Computed values

DFT (r2SCAN) predicts that the (110) surface of Heusler MgNi2In (4.3 Å film) has a work function of 3.84 eV.
DFT (PBEsol) predicts that a (11-20) film of PtB (about 9 Å thick) has a work function of 5.22 eV.